{"compound": "Cu (copper)", "space_group": "Fm-3m", "system": "substrate-free layer, 1.24 nm thick, parallel to the (111) plane, 6 atomic layers thick, top surface covered by an ordered fluorine overlayer at 9 atoms nm⁻²", "method": "RPBE on rescaled r²SCAN geometries", "electronic density of states D(E_F) per atom of the conducting material [states/(eV atom)]": 0.326}
{"compound": "amorphous InGaZnO4", "system": "Zn atom (bonded to 3 O and 1 H; to 4 O without the defect; 1.87 Å from the defect) at an O vacancy holding one H (charge -1; as H on metal; the missing O was bonded to 1 In, 1 Ga and 2 Zn; nearest metals Ga at 1.7 Å, Zn at 2.0 Å, Zn at 2.4 Å, In at 3.1 Å and Ga at 3.2 Å)", "method": "DFT (r2SCAN)", "remark": "such values missed their lab check; a learned potential made the glass; it may ionize in a larger cell; metals trap two of the electrons, and in HSE06 such forms are almost never as stable as charge +1; the sign means little, as η is near 1", "⁶⁷Zn quadrupole coupling constant (C_Q) [MHz]": 8.7, "asymmetry parameter η of the electric field gradient tensor": 0.91}